According to PBEsol, diffusion of the pair of substitutional Sn and a vacancy on Al sites along the Σ5 (310)[001] symmetric tilt grain boundary in θ-CuAl2 (remark: not checked against measurements) has a migration activation energy E_a,m parallel to [001] of 1.27 eV, a migration activation energy E_a,m parallel to [1-30] of 2.08 eV, a lowest activation energy for migration along the boundary minus that in the bulk of 0.56 eV and a migration barrier in the easiest direction minus the bulk's, plus the segregation energy of -0.54 eV.
According to optB86b-vdW on r2SCAN geometries, Ag diffusion via vacancies in W (Pm-3n) (occupying the W lattice site, associated with a missing W atom) (remark: not checked against measurements) has a migration barrier in all three dimensions of 2.98 eV, a highest saddle-point energy for solute jumps, relative to the most stable solute–vacancy pair of 1.76 eV and a solute–vacancy binding energy (positive = attractive) of 0.37 eV.
At the RPBE on r2SCAN geometries level, Fe diffusion via vacancies in CoSi2 (Fm-3m) (occupying the Co lattice site, associated with a missing Co atom) (remark: not checked against measurements; an upper bound; a lower path may be missing; activation energies built on it missed their lab check) shows a migration barrier in all three dimensions of 2.09 eV and a highest saddle-point energy for solute jumps, relative to the most stable solute–vacancy pair of 1.78 eV.
According to RPBE on r2SCAN geometries, Cr diffusing interstitially in Zr (P6_3/mmc) (remark: not checked against measurements; activation energies built on it missed their lab check) has an energy barrier for migration parallel to [001] of 0.07 eV.
At the optB86b-vdW on r2SCAN geometries level, Zn diffusing interstitially in TiSi (Pnma) (lattice constants b < c < a) (remark: not checked against measurements) shows an energy barrier for migration parallel to [010] of 1.98 eV, a migration barrier in all three dimensions of 2.39 eV and a dissolution energy of Zn at the rate-limiting saddle point (reference: bulk zinc) of 5.64 eV.
At the r2SCAN level, diffusion of the interstitial H along the coincidence interface of Si-terminated CoSi2(111) with Si-terminated 3C-SiC(111) (9:13 coincidence cell, rotation angle 13.9°, SiC strained by 1.5% and 1.5%) (remark: this method missed its lab check; an idealized interface) shows a migration activation energy E_a,m parallel to [-101] of 1.29 eV, a migration activation energy E_a,m parallel to [1-21] of 1.29 eV, a lowest activation energy for migration along the boundary minus that in the bulk of 1.09 eV and a migration barrier in the easiest direction minus the bulk's, plus the segregation energy of -0.05 eV.
According to PBEsol on r2SCAN geometries, Pt diffusing interstitially in ZrSi2 (Cmcm) (c < a < b setting) (remark: not checked against measurements) has an activation energy for migration within the (010) plane of 2.54 eV, an upper bound on the migration barrier for three-dimensional diffusion of 5.12 eV and a dissolution energy of Pt at the rate-limiting saddle point (reference: bulk platinum) of 2.09 eV.
At the optB86b-vdW on r2SCAN geometries level, Ca diffusion via vacancies in Al3Ru2 (I4/mmm) (occupying the Al lattice site, associated with a missing Al atom) (remark: not checked against measurements; an upper bound; activation energies built on it missed their lab check) shows an activation energy for migration within the (001) plane of 1.51 eV, an upper bound on the migration barrier for three-dimensional diffusion of 3.63 eV and a highest saddle-point energy for solute jumps, relative to the most stable solute–vacancy pair of 0.31 eV.
According to r2SCAN, Mn diffusion via vacancies in Hf (P6_3/mmc) (occupying the Hf lattice site, associated with a missing Hf atom) (remark: not checked against measurements) has an activation energy for migration within the (001) plane of 1.01 eV, an upper bound on the migration barrier for three-dimensional diffusion of 1.11 eV, a highest saddle-point energy for solute jumps, relative to the most stable solute–vacancy pair of 1.01 eV and a solute–vacancy binding energy (positive = attractive) of 0.00 eV.
According to PBEsol on r2SCAN geometries, Be diffusion via vacancies in MoP (P-6m2) (occupying the Mo lattice site, associated with a missing Mo atom) (remark: not checked against measurements; a structure wasn't relaxed in its final electronic state; an upper bound; activation energies built on it missed their lab check) has an activation energy for migration within the (001) plane of 3.97 eV, an upper bound on the migration barrier for three-dimensional diffusion of 4.24 eV and a highest saddle-point energy for solute jumps, relative to the most stable solute–vacancy pair of 3.01 eV.
According to optB86b-vdW on r2SCAN geometries, K diffusion via vacancies in AlRu (Pm-3m) (occupying the Al lattice site, associated with a missing Al atom) (remark: not checked against measurements; a structure wasn't relaxed in its final electronic state; a lower path may be missing; activation energies built on it missed their lab check) has a migration barrier in all three dimensions of 3.25 eV and a highest saddle-point energy for solute jumps, relative to the most stable solute–vacancy pair of 3.25 eV.
At the r2SCAN level, Ge diffusing interstitially in AlV2C (P6_3/mmc) (remark: not checked against measurements) shows an activation energy for migration within the (001) plane of 0.23 eV, an upper bound on the migration barrier for three-dimensional diffusion of 5.58 eV and a dissolution energy of Ge at the rate-limiting saddle point (reference: bulk germanium) of 3.86 eV.
According to r2SCAN, Mo diffusion via vacancies in Al (Fm-3m) (occupying the Al lattice site, associated with a missing Al atom) (remark: not checked against measurements) has a migration barrier in all three dimensions of 2.40 eV, a highest saddle-point energy for solute jumps, relative to the most stable solute–vacancy pair of 2.40 eV and a solute–vacancy binding energy (positive = attractive) of -0.04 eV.
According to PBEsol on r2SCAN geometries, Os migration by the vacancy mechanism in RuSi (Pm-3m) (on Ru's site, paired with a vacancy of Ru) (remark: not checked against measurements; sensitive to the numerical settings; activation energies built on it missed their lab check) has a migration barrier in all three dimensions of 4.59 eV and a highest saddle-point energy for solute jumps, relative to the most stable solute–vacancy pair of 4.59 eV.
At the optB86b-vdW on r2SCAN geometries level, Fe migration by the vacancy mechanism in RhSi (Pnma) (on Rh's site, paired with a vacancy of Rh, axes b < a < c) (remark: not checked against measurements; an upper bound; activation energies built on it missed their lab check) shows an energy barrier for migration parallel to [010] of 2.54 eV, an upper-bound migration barrier for diffusion in the (001) plane of 2.63 eV, an upper bound on the migration barrier for three-dimensional diffusion of 2.99 eV and a highest saddle-point energy for solute jumps, relative to the most stable solute–vacancy pair of 2.54 eV.
At the optB86b-vdW on r2SCAN geometries level, Sc migration by the vacancy mechanism in AuAl2 (Fm-3m) (on Al's site, paired with a vacancy of Al) (remark: not checked against measurements; activation energies built on it missed their lab check) shows a migration barrier in all three dimensions of 0.93 eV and a highest saddle-point energy for solute jumps, relative to the most stable solute–vacancy pair of 0.44 eV.
According to r2SCAN, Os migration by the vacancy mechanism in NbSi2 (P6222) (on Nb's site, paired with a vacancy of Nb) (remark: not checked against measurements; an upper bound; activation energies built on it missed their lab check) has an energy barrier for migration parallel to [001] of 5.30 eV, an upper bound on the migration barrier for three-dimensional diffusion of 5.63 eV and a highest saddle-point energy for solute jumps, relative to the most stable solute–vacancy pair of 4.72 eV.
At the r2SCAN level, Zr diffusion via vacancies in AlRh (Pm-3m) (occupying the Al lattice site, associated with a missing Al atom) (remark: not checked against measurements; activation energies built on it missed their lab check) shows a migration barrier in all three dimensions of 2.40 eV and a highest saddle-point energy for solute jumps, relative to the most stable solute–vacancy pair of 2.40 eV.
According to r2SCAN, Cl diffusing interstitially in zircon-type ZrSiO4 (path: the lowest for long-range travel along one line, charge +1) (remark: not checked against measurements) has an E_mig of 0.27 eV.
According to RPBE on r2SCAN geometries, Ti diffusing interstitially in Mo2C (Pbcn) (a < c < b) (remark: not checked against measurements) has an energy barrier for migration parallel to [001] of 0.92 eV, a migration barrier in all three dimensions of 1.08 eV and a dissolution energy of Ti at the rate-limiting saddle point (reference: bulk titanium) of 5.16 eV.
At the RPBE on r2SCAN geometries level, Zr diffusion via vacancies in AlOs (Pm-3m) (starting from an Zr_Os–V_Os pair, whose minimum-energy arrangement puts Zr on the Al sublattice) (remark: not checked against measurements; an upper bound; activation energies built on it missed their lab check) shows a migration barrier in all three dimensions of 3.13 eV and a highest saddle-point energy for solute jumps, relative to the most stable solute–vacancy pair of 1.59 eV.
According to optB86b-vdW on r2SCAN geometries, Sb diffusion via vacancies in WSi2 (I4/mmm) (occupying the Si lattice site, associated with a missing Si atom) (remark: not checked against measurements; activation energies built on it missed their lab check) has an activation energy for migration within the (001) plane of 0.98 eV, an upper bound on the migration barrier for three-dimensional diffusion of 1.69 eV and a highest saddle-point energy for solute jumps, relative to the most stable solute–vacancy pair of 0.87 eV.
At the HSE06 level, the O vacancy diffusing along the (100) twin boundary of m-ZrO2 (q = 0) (remark: the same calculation in r2SCAN missed its lab check; not relaxed in its magnetic state) shows a migration activation energy E_a,m parallel to [001] of 1.58 eV.
According to r2SCAN, Y diffusion via vacancies in NbB2 (P6/mmm) (occupying the Nb lattice site, associated with a missing Nb atom) (remark: not checked against measurements; the ideal crystal is unstable in this method; activation energies built on it missed their lab check) has an activation energy for migration within the (001) plane of 5.99 eV, an upper bound on the migration barrier for three-dimensional diffusion of 9.86 eV and a highest saddle-point energy for solute jumps, relative to the most stable solute–vacancy pair of 5.32 eV.